Computed values

* the aqueous cleavage of the Si-N bond of Si(NH2)3-N(SiH3)2 (a cluster model of silicon nitride) by OH⁻ with N(CH3)4⁺, 3 further explicit waters, etchant at 1 mol/L, its parts already together, associative path: ωB97M-V/SMD//B3LYP-D4 (remark: this method missed its lab check; ωB97M-V's Si-N barriers are far below those from measured etch rates) log₁₀(k_TST/s⁻¹) per bond (25 °C, [preassociated etchant] = 1 M) 3.7
* the aqueous cleavage of the Si-N bond of Si(NH2)F2-N(SiH3)2 (a cluster model of silicon nitride) by H2PO4⁻, 3 further explicit waters, etchant at 1 mol/L, associative path: LC-ωPBE-D3(BJ)/SMD//B3LYP-D4 (remark: this method missed its lab check; the change with temperature is unreliable; rough, as its top isn't a saddle; ωB97M-V's Si-N barriers are far below those from measured etch rates) common logarithm of the transition-state theory (TST) rate per bond per second in 1 molar etchant at 80 °C 6.6, common logarithm of the transition-state theory (TST) rate per bond per second in 1 molar etchant at 160 °C 6.0
* rupture of the Si-O bond in Si(OH)₃-OC₂H₅, a deposited SiO₂ cluster model, by OH⁻ (aq), 1 M etchant, 3 more waters treated explicitly, associative channel: PBE0-D3(BJ)/SMD//B3LYP-D4 (remark: this method missed its lab check; the change with temperature is unreliable) common logarithm of the transition-state theory (TST) rate per bond per second in 1 molar etchant at 80 °C 4.5
* oxidative attack of aqueous H₂O₂, accompanied by the H₃O⁺ ion, on the In–As bond of the In(OH)₂(H₂O)-AsH₂ cluster representing InAs, +3 explicit H2O, [preassociated etchant] = 1 M, stepwise oxidation: r2SCAN-D4/SMD//B3LYP-D4 (remark: this method missed its lab check; the change with temperature is unreliable; B3LYP-D4 and ωB97M-V disagree, so the saddle may be misplaced; the metal has fewer neighbors than in many solids, so may react far more easily than its film; the metal may hold too few waters; ωB97M-V's barriers on metals are below measured ones) log₁₀(k_TST/s⁻¹) per bond (80 °C, [preassociated etchant] = 1 M) 4.7
* Si–Si bond cleavage by water in the Si cluster model Si(OH)₃-SiH₂SiH₃ in the aqueous phase, in neat water with 3 additional explicit waters, associative route: PBE0-D3(BJ)/SMD//B3LYP-D4 (remark: this method missed its lab check; the change with temperature is unreliable) log10 of the per-bond transition state theory rate in s⁻¹ at 80 °C in pure H2O -1.2, log10 of the per-bond transition state theory rate in s⁻¹ at 160 °C in pure H2O -0.3
* the aqueous cleavage of the Y-O bond of Y(OH)2(H2O)-OSi(OH)3 (a cluster model of a silicate of Y) by HF, 3 further explicit waters, etchant at 1 mol/L, a path on which the metal first binds the new group: PBE0-D3(BJ)/SMD//B3LYP-D4 (remark: this method missed its lab check; the change with temperature is unreliable; the metal has fewer neighbors than in many solids, so may react far more easily than its film; the metal may hold too few waters; ωB97M-V's barriers on metals are below measured ones; forms with a further bridge, which can be much lower, were left out) common logarithm of the transition-state theory (TST) rate per bond per second in 1 molar etchant at 80 °C 7.8
* acidic Hf–O hydrolysis (cluster: Hf(OH)F₂-OHf(OH)₃, model for: HfO₂, etchant: aq. H₃O⁺), hydrolysis in 1 M etchant with 3 extra explicit solvent waters: PBE0-D3(BJ)/SMD//B3LYP-D4 (remark: this method missed its lab check; the change with temperature is unreliable; the metal has fewer neighbors than in many solids, so may react far more easily than its film; the metal may hold too few waters; ωB97M-V's barriers on metals are below measured ones; forms with a further bridge, which can be much lower, were left out) common logarithm of the transition-state theory (TST) rate per bond per second in 1 molar etchant at 80 °C 3.5, common logarithm of the transition-state theory (TST) rate per bond per second in 1 molar etchant at 160 °C 5.2
* aqueous cleavage of the Si-O bond of Si(C₆H₅)(OH)₂-OSiH₃ (a cluster model of a low-k film or a silane's monolayer) by acid hydrolysis with H₃O⁺, 1 M etchant, 3 more waters treated explicitly, associative channel: r2SCAN-D4/SMD//B3LYP-D4 (remark: this method missed its lab check; the change with temperature is unreliable; probably too high, as the hydronium must stay beside the bond) common logarithm of the transition-state theory (TST) rate per bond per second in 1 molar etchant at 80 °C -0.2, common logarithm of the transition-state theory (TST) rate per bond per second in 1 molar etchant at 160 °C 0.4